HfO2:Al (Pca2₁, 6.25% cation-site substitution, 1.56% of O sites vacant for charge balance), (001) film, +2% epitaxial strain, one Hf30Al2O63 SQS supercell
functional: r2SCAN+rVV10
effective coordination number of aluminum: 4.8
mean bond distance of Al to its bonded neighbours: 1.894 Å
effective coordination number of hafnium: 6.4
mean bond distance of Hf to its bonded neighbours: 2.130 Å
effective coordination number of oxygen: 3.2
mean bond distance of O to its bonded neighbours: 2.113 Å

gaseous GeH2(AsH3), name: (arsine)dihydridogermanium
functional: ωB97M-V//ωB97X-D3(BJ)
remark: not checked against measurements; spin-contaminated
vertical electron detachment energy of the rearranged anion: 1.98 eV

initially bare monoclinic ZrO2(-111), after replacing 0.8 O per nm² by 2 F each, reaction O(surface) + F2(g) → 2 F(surface) + 1/2 O2(g), 1.33 nm² cell
functional: r2SCAN+rVV10
remark: not checked against measurements
avg. reaction energy, zero to current coverage: -5.81 eV

amorphous form of InGaZnO4, O atom (bonded to 2 In and 2 Ga; 2.61 Å from the defect) at an O vacancy holding one H (charge +1; as H on metal; the missing O was bonded to 1 In, 1 Ga and 1 Zn; nearest metals Ga at 2.0 Å, In at 2.3 Å, Zn at 2.5 Å, Ga at 2.8 Å and Ga at 3.2 Å)
functional: HSE06 on r2SCAN geometries
remark: such values missed their lab check; a learned potential made the glass
¹⁷O quadrupolar coupling constant C_Q: 2.59 MHz